Computed values

When Hf7In (Cmmm) (at 3 gigapascals) is calculated with SevenNet-l3i5 (machine-learned potential), the mean atomic volume is 22 Å^3/atom.
We ran LDA on Sc3CoAg2 (Cmmm) (biaxially strained by +1.2% in the (001) plane) and found that its mean atomic volume is 17 Å^3/atom.
We ran vdW-DF-cx on Mg2ScWO6 (R3) and found that its mean atomic volume is 11 Å^3/atom.
We ran HSE06 on LiZrIrSn (F-43m) and found that its mean atomic volume is 17 Å^3/atom.